First-principles data

DFT-r2SCAN gives an O atom (bonded to 2 Ga and 1 Zn at 1.84 to 2.14 Å) in amorphous InGaZnO4 of low density (5.24 g/cm³) (defect-free, quenched sample 2) (remark: such values missed their lab check; a learned potential made the glass) a ¹⁷O quadrupole coupling C_Q (eQV_zz/h) of -5.55 MHz and an electric-field-gradient (EFG) asymmetry η of 0.50.